DFT results

compound, case, method, remark, segregation energy from its most stable site in bulk Cu (negative if bound) [eV]
magnesium diffusion along the Σ=5 (001) twist boundary of face-centred cubic Cu, -, r2SCAN, this method missed its lab check, -0.47
Al diffusion along the coincidence interface of Cu(111) with bcc Ta(110), "CSL-type match of 14:10 surface cells, in-plane rotation 10.2°, Ta strain 3.1% and -2.7%", RPBE, the same calculation in r2SCAN missed its lab check; an idealized interface, -0.06